Computed values

1. tetragonal intermetallic VW7 [P4/mmm], neutral interstitial hydrogen (H_i), supercell of 32 atoms: optB88-vdW density of electronic states g(E) within roughly 0.4 eV on either side of the Fermi level 0.433 states/eV per atom
2. GdNi2O4 [I41/a], neutral Ni-on-Gd antisite, 28-atom cell: DFT-HSE06 (remark: doubtful: the cells may be in different spin or electronic states, so their differences needn't come from the stated change) density of electronic states g(E) within roughly 0.4 eV on either side of the Fermi level 0.019 states/eV per atom
3. monoclinic intermetallic PtCo2Cu2Al5 [C2/m]: DFT-r2SCAN density of electronic states g(E) within roughly 0.4 eV on either side of the Fermi level 0.399 states/eV per atom
4. rhombohedral intermetallic Mg4Rh3Ni [R-3m], neutral vacant rhodium site (Va_Rh) (8-fold site), supercell of 32 atoms: AM05 density of electronic states g(E) within roughly 0.4 eV on either side of the Fermi level 0.680 states/eV per atom
5. triclinic intermetallic TaW5Mo3 [P-1], substitutional niobium impurity at the tantalum site (Nb_Ta), substitution level 1/4: DFT-r2SCAN density of electronic states g(E) within roughly 0.4 eV on either side of the Fermi level 0.417 states/eV per atom
6. Pt4S4Se3Te [Pm], Sb substituting for S (site 3 of 4), 1 in 8: rVV10 density of electronic states g(E) within roughly 0.4 eV on either side of the Fermi level 0.288 states/eV per atom
7. cubic Si4Sn3Ge [P-43m], substitutional arsenic impurity at the germanium site (As_Ge), substitution level 1/4: revTPSS density of electronic states g(E) within roughly 0.4 eV on either side of the Fermi level 0.173 states/eV per atom
8. monoclinic intermetallic Ca3Pt2Ga9 [C2/m], neutral vacant gallium site (Va_Ga) (5-fold site), supercell of 28 atoms: optPBE-vdW density of electronic states g(E) within roughly 0.4 eV on either side of the Fermi level 0.356 states/eV per atom
9. monoclinic intermetallic TiAl7 [P2/m], neutral interstitial nitrogen (N_i), supercell of 32 atoms: DFT-r2SCAN density of electronic states g(E) within roughly 0.4 eV on either side of the Fermi level 0.445 states/eV per atom
10. orthorhombic intermetallic SrMgPd [Pnma]: DFT-HSE06 density of electronic states g(E) within roughly 0.4 eV on either side of the Fermi level 0.379 states/eV per atom
11. orthorhombic intermetallic Mg14GaSn [Amm2], neutral interstitial magnesium (Mg_i), supercell of 32 atoms: HSEsol density of electronic states g(E) within roughly 0.4 eV on either side of the Fermi level 0.340 states/eV per atom
12. rhombohedral intermetallic Y4Zn3Ga [R-3m]: DFT-PBEsol density of electronic states g(E) within roughly 0.4 eV on either side of the Fermi level 0.815 states/eV per atom, GH 38.50 GPa, E_Hill 97.31 GPa, elastic stiffness coefficient c11 128.8 GPa, elastic stiffness coefficient c12 43.13 GPa, elastic stiffness coefficient c13 34.19 GPa
13. tetragonal intermetallic La2IrRh3Ga4 [P-4m2], neutral interstitial nitrogen (N_i), supercell of 30 atoms: r2SCAN+SOC density of electronic states g(E) within roughly 0.4 eV on either side of the Fermi level 0.414 states/eV per atom
14. V2Ir3Al [P4/mmm], Ge substituting for Al, 1 in 4: DFT-HSE06 density of electronic states g(E) within roughly 0.4 eV on either side of the Fermi level 0.549 states/eV per atom
15. SrCo2Al9 [P6/mmm], Fe substituting for Co, 1 in 4: BEEF-vdW density of electronic states g(E) within roughly 0.4 eV on either side of the Fermi level 0.271 states/eV per atom
16. cubic intermetallic TiCu2Al [Fm-3m]: DFT-r2SCAN density of electronic states g(E) within roughly 0.4 eV on either side of the Fermi level 0.406 states/eV per atom
17. tetragonal vanadium gallium lead silicide (V8Ga2PbSi) [I4/mmm]: DFT-r2SCAN density of electronic states g(E) within roughly 0.4 eV on either side of the Fermi level 0.700 states/eV per atom, mixing enthalpy with respect to P4/mmm V4GaPb and P4/mmm V4GaSi 47.23 meV atom⁻¹
18. hexagonal hafnium chromium silicide (Hf2Cr3Si) [P63/mmc], substitutional lanthanum impurity at the hafnium site (La_Hf), substitution level 1/12: DFT-r2SCAN density of electronic states g(E) within roughly 0.4 eV on either side of the Fermi level 0.849 states/eV per atom
19. rhombohedral copper silicide (Cu3Si2) [R-3m], neutral vacant silicon site (Va_Si), supercell of 35 atoms: DFT-r2SCAN density of electronic states g(E) within roughly 0.4 eV on either side of the Fermi level 0.290 states/eV per atom
20. monoclinic GaY6As2Se3 [C2/m], neutral interstitial carbon (C_i), supercell of 36 atoms: DFT-r2SCAN density of electronic states g(E) within roughly 0.4 eV on either side of the Fermi level 0.251 states/eV per atom
21. tetragonal hafnium silicide (Hf3Si2) [P4/mbm]: TM density of electronic states g(E) within roughly 0.4 eV on either side of the Fermi level 0.657 states/eV per atom
22. monoclinic gold oxide (AuO) [C2/c]: DFT-r2SCAN density of electronic states g(E) within roughly 0.4 eV on either side of the Fermi level 0.200 states/eV per atom
23. tetragonal intermetallic Ti4WRu3 [P4/mmm]: DFT-r2SCAN density of electronic states g(E) within roughly 0.4 eV on either side of the Fermi level 0.516 states/eV per atom
24. orthorhombic lanthanum platinum nickel silicide (La2Pt3NiSi4) [C222], substitutional germanium impurity at the silicon site (Ge_Si) (site 2 of 3), substitution level 1/12: BEEF-vdW density of electronic states g(E) within roughly 0.4 eV on either side of the Fermi level 0.555 states/eV per atom
25. Hf2TiS2Se4 [P-3m1], neutral S vacancy, 36-atom cell: r2SCAN+D3(BJ) (remark: doubtful: the average over energy may be far from the value at the Fermi level itself, and can even change the other way) density of electronic states g(E) within roughly 0.4 eV on either side of the Fermi level 0.300 states/eV per atom
26. cubic intermetallic PtIn2 [Fm-3m], substitutional chromium impurity at the indium site (Cr_In), substitution level 1/16: DFT-r2SCAN (remark: doubtful: a missing or small moment may come from starting with too little spin, or none) density of electronic states g(E) within roughly 0.4 eV on either side of the Fermi level 0.526 states/eV per atom
27. orthorhombic titanium niobium oxide (TiNbO4) [Pmma], neutral vacant niobium site (Va_Nb), supercell of 24 atoms: DFT-r2SCAN density of electronic states g(E) within roughly 0.4 eV on either side of the Fermi level 0.105 states/eV per atom, spin polarization near the Fermi level -99.07 %, cell spin magnetic moment 1 μB
28. rhombohedral titanium(III) sulfide (Ti2S3) [R-3], substitutional chlorine impurity at the sulfur site (Cl_S), substitution level 1/18: DFT (LDA) density of electronic states g(E) within roughly 0.4 eV on either side of the Fermi level 0.677 states/eV per atom
29. rhombohedral niobium tungsten vanadium carbide (Nb3WVC5) [R3m]: DFT-r2SCAN density of electronic states g(E) within roughly 0.4 eV on either side of the Fermi level 0.449 states/eV per atom
30. tetragonal intermetallic MoCu5 [P4/mmm], substitutional gold impurity at the copper site (Au_Cu) (site 2 of 3), substitution level 1/45: DFT-HSE06 (remark: doubtful) density of electronic states g(E) within roughly 0.4 eV on either side of the Fermi level 0.381 states/eV per atom
31. rhombohedral intermetallic MgScAu4Al2 [R-3m]: DFT-PBEsol density of electronic states g(E) within roughly 0.4 eV on either side of the Fermi level 0.372 states/eV per atom
32. orthorhombic intermetallic Pd4Cu5 [Immm], neutral vacant palladium site (Va_Pd), supercell of 27 atoms: r2SCAN+D3(BJ) density of electronic states g(E) within roughly 0.4 eV on either side of the Fermi level 0.510 states/eV per atom